First-principles data

Cu on framework Ga in siliceous CHA zeolite with 0 Ge
functional: PBE-D4
N2 binding energy: 88.8 kJ/mol
CO2 binding energy: 41.4 kJ/mol
mass density: 1.68 g/cm^3
maximum diameter of a sphere that can diffuse through: 3.3 Å